Computed values

Task: estimate the hybrid DFT (HSE06) result for monoclinic Lu₂S₃O [Cm].
Answer: ρ_calc 6.395 g/cm3, mean nearest-neighbour (NN) spacing 2.244 angstrom, average O nearest-neighbor distance 1.671 angstrom and average S nearest-neighbor distance 2.297 angstrom

Q: What does hybrid DFT (HSE06) give for triclinic Pt₂Cu₁₃ [P1̄] (remark: doubtful: it includes the strain energy of another functional's geometry)?
A: The enthalpy of formation is -0.1 eV atom⁻¹.

Q: What does PET-OMat-S (machine-learned potential) give for monoclinic Rh₆CrReAs₈ [Cm]?
A: The volume is 16 Å³ per atom.

Q: What does DFT (r2SCAN) give for a (101̄0)-oriented trigonal CsKNaP surface [P3̄m1] (thickness t = 13.5 Å)?
A: The E_surf is 0.4 J m⁻².

Task: estimate the DFT (PBEsol) result for a (110)-oriented cubic TiRuCoGe surface [F4̄3m] (thickness t = 8.4 Å).
Answer: workfunction 4.4 eV

Task: estimate the AM05 result for monoclinic TaNb₃As₄Se₄ [C2] (remark: doubtful: it includes the strain energy of another functional's geometry).
Answer: enthalpy of formation -0.6 eV atom⁻¹

Task: estimate the DFT (r2SCAN) result for monoclinic Sc₅SeS₅ [C2/m].
Answer: minimum interatomic distance 2.531 angstrom

Task: estimate the hybrid DFT (HSE06) result for monoclinic Hf₃ZrO₈ [Pm].
Answer: calculated energy band gap 4.6 eV

As measured, In2O3 (Ia-3) has an ionisation energy of 8.15 eV.
Task: estimate the DFT (r2SCAN) result for a (112̄0)-oriented corundum-type diindium trioxide surface [R3̄c] (thickness t = 11.0 Å).
Answer: ionization potential 6.8 eV

Task: estimate the DFT (r2SCAN) result for NbMoCr2C2 [P4mm].
Answer: enthalpy of formation -0.1 eV atom⁻¹

Task: estimate the WC result for a neutral Al-on-Sn antisite in Pt5AlSn [P4/mmm] (28-atom cell).
Answer: D(E) averaged from about 0.4 eV below to about 0.4 eV above EF 0.528 states/eV per atom

Task: estimate the DFT (PBEsol) result for orthorhombic In₂Al₂NAs₃ [Amm2].
Answer: D(E) averaged from about 0.4 eV below to about 0.4 eV above EF 0.176 states/eV per atom

Q: What does hybrid DFT (HSE06) give for K2LiBP2 [C2/m]?
A: The calculated energy band gap is 2.4 eV.

Q: What does PET-OMat-S (machine-learned potential) give for tetragonal WPd₄ [I4/m]?
A: The c44 is 118.9 GPa, the νH is 0.327, the aggregate compressional wave velocity VP is 4.795 km s⁻¹, the aggregate shear-wave velocity VS is 2.432 km s⁻¹ and the Debye temperature from elastic constants is 328.0 K.

Q: What does hybrid DFT (HSE06) give for S substituting for O (site 1 of 3) in monoclinic LaScGeO₅ [C2/c] (doped with 5% sulfur)?
A: The calculated largest gap near EF is 3.881 eV and the calculated E_LUMO − E_HOMO is 3.881 eV.

Task: estimate the DFT (PBEsol) result for a neutral vacancy on the F sublattice in rhombohedral NiRhF₆ [R3̄] (32-site supercell) (remark: doubtful: the moment doesn't fit the electron count, so bands are partly filled on this k-mesh).
Answer: D(E) averaged from about 0.4 eV below to about 0.4 eV above EF 0.693 states/eV per atom, spin polarization ratio near the Fermi energy -37.49 %, net spin magnetic moment per cell 10.88 Bohr magnetons and highest spin moment of any atom 1.738 Bohr magnetons

Task: estimate the hybrid DFT (HSE06) result for a (110)-oriented tetragonal MoRu₂Si surface [P4/mmm] (thickness t = 8.1 Å).
Answer: calculated energy band gap 0.0 eV

Q: What does DFT (r2SCAN) give for a (110) surface slab of Ba₂AuSb (film thickness ~12 Å, plane indexed on the ordered lattice, As replacing the outermost Sb atoms)?
A: The EA is 2.2 eV.

Task: estimate the DFT (r2SCAN) result for In substituting for Ru in C54 RuAl₂ (1/8 substitution).
Answer: lattice parameter a 4.726 angstrom, b lattice parameter 8.083 angstrom, length of lattice vector c 8.994 angstrom, average of the 10 shortest interatomic distances from the doping site 2.762 angstrom and per-atom volume change ΔV/V0 4.158 %

Q: What does r²SCAN+SOC give for N substituting for P (site 1 of 5) in monoclinic InGa₇P₅As₃ [Pm] (1/10 substitution) (remark: doubtful: it includes the strain energy of another functional's geometry)?
A: The ΔE_sub is 1.6 eV.

Q: What does DFT (r2SCAN) give for a neutral Al vacancy in KNaAl2Si2 [P4mm] (48-atom cell, from the pure elements)?
A: The formation enthalpy is 1.9 eV.

Q: What does DFT (PBEsol) give for triclinic Fe₆Nb₆SO₂₃ [P1] (remark: not the ground state)?
A: The highest spin moment of any atom is 3.805 Bohr magnetons.

Task: estimate the DFT (r2SCAN) result for Sb substituting for Ge in hexagonal Mg₃PtAl₃Ge₂ [P6̄2m] (1/6 substitution).
Answer: lattice parameter a 6.801 angstrom, length of lattice vector c 4.017 angstrom, average of the 9 shortest interatomic distances from the doping site 2.908 angstrom and per-atom volume change ΔV/V0 2.138 %

Task: estimate the WC result for a (001) surface slab of Nb₂Co₇ (approximately 12 Å thick, with Cu on the outermost Co sites).
Answer: workfunction 4.8 eV